First-principles data

Calculations on zircon-type LuVO4 (I41/amd) with r2SCAN meta-GGA yield a net magnetization of 0.00 μB/atom.
Calculations on NbVF6 (P21/c) with r2SCAN+rVV10 yield a net magnetization of 0.50 μB/atom.
Calculations on CuNCl (No. 156) with r2SCAN+D3 yield a net magnetization of 0.00 μB/atom.
With DFT (PBE), we obtain for CrCoAs (No. 129) a net magnetization of 0.00 μB/atom.
Calculations on CoGaS3 (No. 36) with r2SCAN+rVV10 yield a net magnetization of 0.00 μB/atom.
Calculations on GaAlP2 (No. 115) with r2SCAN+rVV10 yield a net magnetization of 0.00 μB/atom.
With r2SCAN meta-GGA, we obtain for HoAgSe2 (No. 160) (remark: 4f moments left out) a net magnetization of 0.00 μB/atom.
With r2SCAN+rVV10, we obtain for Li7Pr2C (No. 10) (remark: 4f moments left out) a net magnetization of 0.00 μB/atom.